DFT results

We ran r2SCAN on BaZnSe2 (I-42d) and found that its crystallographic density D<sub>x</sub> is 5.31 g/cm³ and its E<sub>coh</sub> is 3.66 eV atom⁻¹.
We ran r2SCAN on Sc<sub>4</sub>Se<sub>5</sub> (I4/m) and found that its formation energy from the elements is -1.94 eV atom⁻¹.
We ran r²SCAN+rVV10 on La<sub>8</sub>CoTe<sub>7</sub> (Fm-3m) and found that its formation energy from the elements is -1.60 eV atom⁻¹.
When YNbO<sub>4</sub> (I4<sub>1</sub>/amd) is calculated with r2SCAN, the Wulff-averaged surface energy is 0.76 J/m², the flatness of the equilibrium crystal shape is 1, the Wulff shape elongation is 1.37 and the E<sub>form</sub> (5 nm NP) is -3.254 eV atom⁻¹.